DFT results

VCrCoGa in F-43m | r2SCAN | Drude plasma frequency 2.86 eV | rms Fermi velocity ⟨v_F²⟩^(1/2) 1.84 ×10⁵ m/s | figure of merit ρ0λ 13.2 ×10⁻¹⁶ Ω m² | spin polarization P of the electric current -92 %
Sc4Mg3Pd in P4/mmm | r2SCAN | Drude plasma frequency 3.36 eV | rms Fermi velocity ⟨v_F²⟩^(1/2) 3.64 ×10⁵ m/s | figure of merit ρ0λ 17.3 ×10⁻¹⁶ Ω m² | minimum unscreened plasma frequency 3.34 eV | max. plasma freq. 3.37 eV | ρ0λ along the best axis 17.2 ×10⁻¹⁶ Ω m²
Ni4Ag2Si7 in C2/m | r2SCAN | Drude plasma frequency 3.99 eV | rms Fermi velocity ⟨v_F²⟩^(1/2) 7.79 ×10⁵ m/s | figure of merit ρ0λ 25.5 ×10⁻¹⁶ Ω m² | minimum unscreened plasma frequency 2.51 eV | max. plasma freq. 5.65 eV | ρ0λ along the best axis 13.0 ×10⁻¹⁶ Ω m²
SrMg in C2/m | r2SCAN | Drude plasma frequency 3.96 eV | rms Fermi velocity ⟨v_F²⟩^(1/2) 5.60 ×10⁵ m/s | figure of merit ρ0λ 19.0 ×10⁻¹⁶ Ω m² | minimum unscreened plasma frequency 3.63 eV | max. plasma freq. 4.22 eV | ρ0λ along the best axis 17.9 ×10⁻¹⁶ Ω m²
CaYPd6 in P-6m2 | r2SCAN | Drude plasma frequency 3.78 eV | rms Fermi velocity ⟨v_F²⟩^(1/2) 4.81 ×10⁵ m/s | figure of merit ρ0λ 19.1 ×10⁻¹⁶ Ω m² | minimum unscreened plasma frequency 3.75 eV | max. plasma freq. 3.84 eV | ρ0λ along the best axis 15.9 ×10⁻¹⁶ Ω m²
La6PtTe5 in C2/m | r2SCAN+rVV10 | Drude plasma frequency 1.40 eV | rms Fermi velocity ⟨v_F²⟩^(1/2) 2.34 ×10⁵ m/s | figure of merit ρ0λ 64.9 ×10⁻¹⁶ Ω m² | minimum unscreened plasma frequency 1.32 eV | max. plasma freq. 1.53 eV | ρ0λ along the best axis 53.7 ×10⁻¹⁶ Ω m²
Hf3GeN in Cmcm | r2SCAN | Drude plasma frequency 3.41 eV | rms Fermi velocity ⟨v_F²⟩^(1/2) 4.18 ×10⁵ m/s | figure of merit ρ0λ 19.2 ×10⁻¹⁶ Ω m² | minimum unscreened plasma frequency 2.45 eV | max. plasma freq. 4.53 eV | ρ0λ along the best axis 11.6 ×10⁻¹⁶ Ω m²
La5Ru2Ir in I4/mcm | r2SCAN | Drude plasma frequency 2.62 eV | rms Fermi velocity ⟨v_F²⟩^(1/2) 2.87 ×10⁵ m/s | figure of merit ρ0λ 22.5 ×10⁻¹⁶ Ω m² | minimum unscreened plasma frequency 2.48 eV | max. plasma freq. 2.90 eV | ρ0λ along the best axis 18.9 ×10⁻¹⁶ Ω m²
SrMgPt in P-62m | r2SCAN | Drude plasma frequency 3.72 eV | rms Fermi velocity ⟨v_F²⟩^(1/2) 6.47 ×10⁵ m/s | figure of merit ρ0λ 24.4 ×10⁻¹⁶ Ω m² | minimum unscreened plasma frequency 3.67 eV | max. plasma freq. 3.74 eV | ρ0λ along the best axis 23.9 ×10⁻¹⁶ Ω m²
V2Co4Ni3 in C2/m | r2SCAN | Drude plasma frequency 3.32 eV | rms Fermi velocity ⟨v_F²⟩^(1/2) 2.19 ×10⁵ m/s | figure of merit ρ0λ 10.9 ×10⁻¹⁶ Ω m² | minimum unscreened plasma frequency 2.79 eV | max. plasma freq. 3.79 eV | ρ0λ along the best axis 8.54 ×10⁻¹⁶ Ω m²
Nb6Ni7 in R-3m | r2SCAN | Drude plasma frequency 2.06 eV | rms Fermi velocity ⟨v_F²⟩^(1/2) 1.71 ×10⁵ m/s | figure of merit ρ0λ 21.8 ×10⁻¹⁶ Ω m² | minimum unscreened plasma frequency 1.94 eV | max. plasma freq. 2.12 eV | ρ0λ along the best axis 21.0 ×10⁻¹⁶ Ω m²
CaAl3 in Pmmn | r2SCAN | Drude plasma frequency 4.76 eV | rms Fermi velocity ⟨v_F²⟩^(1/2) 7.24 ×10⁵ m/s | figure of merit ρ0λ 17.0 ×10⁻¹⁶ Ω m² | minimum unscreened plasma frequency 2.73 eV | max. plasma freq. 5.68 eV | ρ0λ along the best axis 13.1 ×10⁻¹⁶ Ω m²
Hf2PN in P63/mmc | r2SCAN | Drude plasma frequency 3.14 eV | rms Fermi velocity ⟨v_F²⟩^(1/2) 6.80 ×10⁵ m/s | figure of merit ρ0λ 35.1 ×10⁻¹⁶ Ω m² | minimum unscreened plasma frequency 2.73 eV | max. plasma freq. 3.33 eV | ρ0λ along the best axis 30.8 ×10⁻¹⁶ Ω m²
V5Co8 in R-3m | r2SCAN | Drude plasma frequency 1.83 eV | rms Fermi velocity ⟨v_F²⟩^(1/2) 1.48 ×10⁵ m/s | figure of merit ρ0λ 24.6 ×10⁻¹⁶ Ω m² | minimum unscreened plasma frequency 1.42 eV | max. plasma freq. 2.01 eV | ρ0λ along the best axis 20.3 ×10⁻¹⁶ Ω m²
Mg3Ag2Zn9 in Immm | r2SCAN | Drude plasma frequency 6.28 eV | rms Fermi velocity ⟨v_F²⟩^(1/2) 9.35 ×10⁵ m/s | figure of merit ρ0λ 12.5 ×10⁻¹⁶ Ω m² | minimum unscreened plasma frequency 5.89 eV | max. plasma freq. 6.76 eV | ρ0λ along the best axis 10.8 ×10⁻¹⁶ Ω m²
Sr3CaPd2 in C2/m | r2SCAN+rVV10 | Drude plasma frequency 2.38 eV | rms Fermi velocity ⟨v_F²⟩^(1/2) 4.25 ×10⁵ m/s | figure of merit ρ0λ 39.3 ×10⁻¹⁶ Ω m² | minimum unscreened plasma frequency 2.18 eV | max. plasma freq. 2.59 eV | ρ0λ along the best axis 34.0 ×10⁻¹⁶ Ω m²